Calculated properties

Formula	Space group	System	Theory	Remark	Result
Ti2Ni3	Cmcm	-	hybrid DFT (HSE06)	-	density of states within about 0.4 eV of the Fermi level 0.456 states/eV per atom
Mn2CrGeS6	#146	Cu_i^{0}, supercell of 30 atoms	DFT-PBEsol	-	density of states within about 0.4 eV of the Fermi level 0.565 states/eV per atom; spin polarisation near the Fermi level -59.07 %; net spin moment of the cell 17.05 μB; largest spin moment on one atom 2.385 μB
Sc4IrNi2Cu	R-3m	Fe substituting for Ni, 12.5% Fe	DFT-PBEsol	-	density of states within about 0.4 eV of the Fermi level 0.604 states/eV per atom
Sc6Ag5Bi	#71	V_Ag^{0} (site 3 of 3), supercell of 24 atoms	r²SCAN+SOC	-	density of states within about 0.4 eV of the Fermi level 0.936 states/eV per atom
Sc4TiN4	I4/m	Zr substituting for Sc, 1 in 16	r²SCAN+SOC	-	density of states within about 0.4 eV of the Fermi level 0.435 states/eV per atom
Rh3Sn	#221	-	DFT-PBEsol	-	density of states within about 0.4 eV of the Fermi level 1.093 states/eV per atom
MgSc4Ir2Cu	#166	V_Cu^{0}, supercell of 32 atoms	DFT-PBEsol	-	density of states within about 0.4 eV of the Fermi level 0.694 states/eV per atom
ScAl2Si	P4/mmm	-	DFT (LDA)	-	density of states within about 0.4 eV of the Fermi level 0.408 states/eV per atom
IrAl6Si2	#157	-	HISS+SOC	-	density of states within about 0.4 eV of the Fermi level 0.168 states/eV per atom
Ti7As2S2	Imm2	Se substituting for S, 1 in 6	DFT-PBEsol	-	density of states within about 0.4 eV of the Fermi level 0.653 states/eV per atom
Nb4Mo5	#139	Hf_Nb, 1-in-12 replacement	r²SCAN+rVV10+SOC	-	density of states within about 0.4 eV of the Fermi level 0.616 states/eV per atom
Ba2Ag4Ga3Al	#21	Cu_Ag (site 1 of 3), 1-in-12 replacement	hybrid DFT (HSE06)	doubtful: the cells may differ in a second way, such as a distortion that only some of them made, so their differences needn't come from the stated change	density of states within about 0.4 eV of the Fermi level 0.472 states/eV per atom
TiNbCAs	P-3m1	-	rev-vdW-DF2	-	density of states within about 0.4 eV of the Fermi level 0.299 states/eV per atom
Zr3TiSeTe7	#156	V_Zr^{0} (site 3 of 3), supercell of 36 atoms	rVV10	-	density of states within about 0.4 eV of the Fermi level 0.555 states/eV per atom
MgV2O4	#141	Na_Mg, 1-in-4 replacement	DFT-PBEsol	not the ground state	density of states within about 0.4 eV of the Fermi level 0.649 states/eV per atom; spin polarisation near the Fermi level 77.67 %; net spin moment of the cell 14.38 μB; largest spin moment on one atom 1.422 μB
W2C	#162	Sc_W, 1-in-18 replacement	DFT-PBEsol	-	density of states within about 0.4 eV of the Fermi level 0.496 states/eV per atom
Zr3Zn4Se	#140	S_Se, 1-in-4 replacement	r²SCAN-L	-	density of states within about 0.4 eV of the Fermi level 0.498 states/eV per atom
NiAs-type TiSe	-	Cu_Ti, 1-in-18 replacement	optB86b-vdW	-	density of states within about 0.4 eV of the Fermi level 0.785 states/eV per atom
CuCoNiS4	Imma	neutral S vacancy (next to 2 Co, 1 Cu and 1 Ni), 28-atom cell	DFT (r2SCAN)	-	density of states within about 0.4 eV of the Fermi level 0.359 states/eV per atom
SrCaYO3	C2/m	-	DFT (r2SCAN)	-	density of states within about 0.4 eV of the Fermi level 0.199 states/eV per atom; energy of mixing from Ca2YO3 and Sr2YO3 in the P-3m1 structure 24.91 meV/atom
β1-Cu3Al	-	Co_Al, 1-in-8 replacement	DFT (r2SCAN)	-	density of states within about 0.4 eV of the Fermi level 0.273 states/eV per atom; spin polarisation near the Fermi level -5.37 %; net spin moment of the cell 2.077 μB; largest spin moment on one atom 1.965 μB
TaSnPtS6	-	V_S^{0} (next to 1 Pt and 2 Sn) in a sheet, supercell of 27 atoms	DFT-PBEsol	-	density of states within about 0.4 eV of the Fermi level 0.258 states/eV per atom
Sr5Bi3	#193	-	DFT (r2SCAN)	-	density of states within about 0.4 eV of the Fermi level 0.269 states/eV per atom
VZn3Ga3	#166	Vac_V^{0}, supercell of 28 atoms	DFT (LDA)	-	density of states within about 0.4 eV of the Fermi level 0.379 states/eV per atom